Calculated properties

r2SCAN meta-GGA gives Rb₂Th(AsO₄)₂ (P2₁/c) a nearest-neighbour bond length d(As–O) of 1.68 angstrom, a nearest-neighbour bond length d(Th–O) of 2.37 angstrom and a nearest-neighbour bond length d(Rb–O) of 2.76 angstrom.